According to PBE, ScInGa2O6 [R3] (remark: doubtful: it includes the strain energy of another functional's geometry) has a mixing enthalpy with respect to R3 ScIn3O6 and R3 ScGa3O6 of 9.957 meV atom⁻¹.
According to PW91, ScIn2GaO6 [R3] has a mixing enthalpy with respect to R3 ScIn3O6 and R3 ScGa3O6 of 14.44 meV atom⁻¹.